Computed values

According to HSE06+D3, Li6TeS2 (P-3m1) has a net magnetic moment of 0.00 μB per atom.
At the r2SCAN+rVV10 level, Be4AlSbTe4 (R3m) (temperature: 300) shows a lattice thermal conductivity in its best direction at 300 K by the Boltzmann equation in r2SCAN of 38.61 W/(m K), a mean lattice thermal conductivity with one isotope of each element at 300 K by the Boltzmann equation in r2SCAN of 43.17 W/(m K), a share of the heat-carrying phonons' scattering that is by four-phonon collisions at 300 K by the Boltzmann equation in r2SCAN of 9.3 %, a free path beyond which half of the heat is carried at 300 K by the Boltzmann equation in r2SCAN of 112.7 nm, a lattice thermal conductivity along a at 300 K by the Boltzmann equation in r2SCAN of 38.61 W/(m K) and a lattice thermal conductivity along b at 300 K by the Boltzmann equation in r2SCAN of 38.61 W/(m K).
According to PBEsol, TaAlC2 (R-3m) has a density of 9.33 g/cm³, an energy above competing phases of 234 meV/atom and a states at Fermi level of 0.16 per eV per atom.
According to r²SCAN, HfZnGa2 (I4/mmm) has a resistivity at 300 K of a square wire 8 nm wide in r2SCAN of 40.5 μΩ cm.
At the r²SCAN level, Sc2Mg6N (R-3m) (remark: the magnetic order is undecided) shows a net magnetic moment of 0.09 μB per atom.
At the strained cells' levels (r2SCAN, without spin-orbit coupling) level, MgZn2N2 (P-3m1) shows an electrons' deformation potential of 3.8 eV.
According to Boltzmann equation in the hybrid HSE06, ZnWN2 (P63mc) (temperature: 300) has a mean lattice thermal conductivity at 300 K by the Boltzmann equation in HSE06 of 29.58 W/(m K), a lattice thermal conductivity in its worst direction at 300 K by the Boltzmann equation in HSE06 of 14.45 W/(m K), a ratio of the best direction's lattice thermal conductivity to the worst's at 300 K by the Boltzmann equation in HSE06 of 2.57, a mean width of the phonons, as a share of their frequency, at 300 K by the Boltzmann equation in HSE06 of 1.01 % and a share of the lattice thermal conductivity that is tunnelling between modes at 300 K by the Boltzmann equation in HSE06 of 0.39 %.
According to r2SCAN+D4, germanium(II) sulfide (Cmcm) has a theoretical Kane energy of the transition across the least direct gap of 1.97 eV.
At the r²SCAN level, SnRe2O6 (P-31m) shows a formation energy of -1.64 eV per atom.
At the Boltzmann transport with scattering in proportion to the density of states (r2SCAN's bands fitted to HSE06's, with spin-orbit coupling) level, Ca2FePdH6 (C2/m) shows a Seebeck coefficient with 10²¹ electrons per cm³ at 600 K, with scattering in proportion to the density of states of -50 μV/K and a Seebeck coefficient with 10²¹ holes per cm³ at 600 K, with scattering in proportion to the density of states of 115 μV/K.
At the Boltzmann equation in r2SCAN, with Mg's mass set to 65.4 level, MgZnO2 (P3m1) (temperature: 300, grain: 20, mass of: Mg, mass: 65.4) shows a mean lattice thermal conductivity at 300 K by the Boltzmann equation in r2SCAN, with one element's mass changed of 48.57 W/(m K), a lattice thermal conductivity in its best direction at 300 K by the Boltzmann equation in r2SCAN, with one element's mass changed of 49.96 W/(m K), a lattice thermal conductivity in its worst direction at 300 K by the Boltzmann equation in r2SCAN, with one element's mass changed of 45.78 W/(m K), a ratio of the best direction's lattice thermal conductivity to the worst's at 300 K by the Boltzmann equation in r2SCAN, with one element's mass changed of 1.09, a mean lattice thermal conductivity with one isotope of each element at 300 K by the Boltzmann equation in r2SCAN, with one element's mass changed of 55.04 W/(m K) and a mean width of the phonons, as a share of their frequency, at 300 K by the Boltzmann equation in r2SCAN, with one element's mass changed of 0.74 %.
At the r2SCAN, from the Fermi surface level, SrAlO3 (Pm-3m) shows a mean plasma frequency of 3.02 eV.
At the HSE06 level, PdPt2Se3 (P42/mbc) shows a theoretical band gap of 0.97 eV.
According to isotropic Eliashberg theory in r2SCAN, Zr3GaO (Cmcm) has a superconducting temperature by isotropic Eliashberg theory of 0.8 K.
According to r²SCAN, SrCaNi2H6 (P4/nmm) has a width of the clear window above the lowest plasmon of 0.00 eV, a width of the hyperbolic range of photon energy of 0.00 eV, a chroma C* of 8, a lightness L* of 49, a redness a* of 1 and a yellowness b* of -8.
According to r²SCAN, In4S3 (C2/m) has a formation energy of -0.57 eV per atom.
According to r²SCAN, Y3CuSnS7 (P63) has a theoretical band gap of 1.84 eV.
At the r2SCANh level, ScNb3O6 (P6322) shows a volume of 11.8 Å³ per atom.
According to r²SCAN, Mg4SnW2O12 (R-3) has a net magnetic moment of 0.00 μB per atom.
According to PBEsol, Ti5PS4 (P-6m2) has a net magnetic moment of 0.00 μB per atom.
According to r²SCAN, TlTbF4 (P3m1) has a shear modulus of 25 GPa and a Young's modulus of 65 GPa.
According to r²SCAN, the (40-41) Co6Ni9Ga surface (R-3m) has a surface energy of 2.05 J/m².
At the r²SCAN level, Cs2GeO3 (C2/m) shows a Debye mean of the sound speeds of 1.46 km/s, a highest sound speed in any direction of 3.66 km/s, a lowest sound speed in any direction of 0.52 km/s, an acoustic impedance of a polycrystal of 14.3 MRayl and a least lattice thermal conductivity at 300 K by Cahill's model of 0.39 W/(m K).
According to r2SCAN+rVV10, arsenious sulfide (C2) has a bulk modulus of 20 GPa. Experimentally, As2S3 (amorphous) has a bulk modulus of 13 GPa (adiabatic).
According to vdW-DF3-opt2, Y4C2Se (R-3m) has a net magnetic moment of 0.00 μB per atom.
According to r2SCAN+rVV10, the (100) orthorhombic gallium sesquiselenide surface has a surface energy of 0.50 J/m².
According to r²SCAN, the (112) surface of HfCuSi (I4/mmm) has a work function of 4.56 eV.
At the r²SCAN level, CaMg3Cu20CdZn15 (R3m) (wavelength: 633, thickness: 10) shows a redness a* less yellowness b* of 6.0.
At the r²SCAN level, Y3Ge7 (Cmmm) shows a volume of 20.7 Å³ per atom.
At the r²SCAN level, the (105) Pt5HgZn4 surface (P4/mmm) shows a work function of 4.97 eV.
At the r2SCAN+U+rVV10 level, vanadium(IV) fluoride (Pmna) shows a density of 3.48 g/cm³ and an energy above competing phases of 11 meV/atom. Experiment gives VF4 (P21/m) a density of 3.15 g/cm³.
At the r2SCAN+rVV10 level, CuZnAuSiTe4 (I-4) (temperature: 300) shows a lattice thermal conductivity along c at 300 K by the Boltzmann equation in r2SCAN of 1.29 W/(m K).